Computed values

## Ga2Te3 [Cc], Mg on Ga's site, site 4a at 0 0.09 0, in the growth that favours it most
r²SCAN+rVV10 with HSE06 band edges results
formation energy E_f of the defect with charge 0 for a Fermi level at the top of the valence band: 0.82 eV
formation energy E_f of the defect with charge -1 for a Fermi level at the top of the valence band: 0.84 eV

## ZrRh(001) [#63], ZrRh termination above ZrRh
r²SCAN results
work function φ: 4.02 eV

## Al2BiSb [#122], substitutional O impurity at the Bi site, at the chemical potential limit most favorable to the defect
r²SCAN+rVV10 with HSE06 band edges results
formation energy E_f of the defect with charge +1 for a Fermi level at the top of the valence band: 3.01 eV
formation energy E_f of the defect with charge 0 for a Fermi level at the top of the valence band: 3.52 eV
formation energy E_f of the defect with charge -1 for a Fermi level at the top of the valence band: 3.81 eV
formation energy E_f of the defect with charge -2 for a Fermi level at the top of the valence band: 5.13 eV
formation energy E_f of the defect with charge -3 for a Fermi level at the top of the valence band: 6.82 eV

## SrPt2S4(010) [#11], a half layer of PtS2 termination above SrPtS2, PtS2 and SrPtS2
r²SCAN results
offset of occupied surface levels above the VB edge: 0.31 eV
depth of empty surface states below the conduction band minimum: 0.25 eV
mean of the two principal surface stresses (tension positive): 0.2 N/m

## Ba6Te2Se3S(11-2) [#12], Ba6Te2Se3S termination above Ba6Te2Se3S, from the bulk band edges
HSE results
conduction band minimum below the vacuum level: 2.25 eV

## ordered Ga0.25Al0.75N [#31], N interstitial, at the chemical potential limit most favorable to the defect
r²SCAN with HSE06 band edges results
formation energy (EF = Eg/2): 5.80 eV

## ordered CaSe0.2S0.8 [#12], vacant S site, 4i Wyckoff site with reduced coordinates (0.4, 0, 0.1)
r²SCAN with HSE06 band edges results
remark: further charges may be stable
PL FWHM (300 K, electron capture, initial charge +2): 0.41 eV

## Nb5B6 [Cmmm], (021) surface, ending in Nb over Nb, Nb and B
r²SCAN results
work function φ: 3.52 eV

## Ir3Ge [I4/mcm], (001) surface, ending in 2 Ir over IrGe
r²SCAN results
work function φ: 5.34 eV

## Sc6PTe3Se2(10-1) [#12], Sc termination above 2 Sc
r²SCAN results
mean of the two principal surface stresses (tension positive): 1.8 N/m

## TlTi5Se8(20-1) [#12], a half layer of Tl termination above Se
r²SCAN results
local magnetic moment of the topmost Ti atoms: 0.38 μ_B

## HoZn3(001) [#62], Ho termination above Zn
r²SCAN results
Δz of surface Ho (positive away from the slab center): -0.09 Å